Computed values

* glassy Ge–Si–Sb–Te (10 at.% Ge, 18 at.% Si, 30 at.% Sb and 42 at.% Te): r²SCAN+rVV10 (remark: a learned potential made the glass) density 5.269 g/cm³, Young's modulus 27.5 GPa, mean coordination 2.94, mean bond length 2.695 Å, formation energy 0.0667 eV/atom
* glassy B–N (71 at.% B and 29 at.% N, 2.458 g/cc): r²SCAN+rVV10 (remark: a learned potential made the glass) Young's modulus 323 GPa, mean coordination 4.23, mean bond length 1.640 Å, formation energy -0.386 eV/atom, pressure 1.5 GPa
* glassy HfLaTiOx (Hf:La:Ti = 65:19:16): r²SCAN with HSE06's shift (remark: a learned potential made the glass) calculated Tauc gap 4.57 eV, refractive index at 633 nm 2.109
* amorphous In57Hf25Al18 oxide: r²SCAN with HSE06's shift (remark: a learned potential made the glass) refractive index at 633 nm 2.002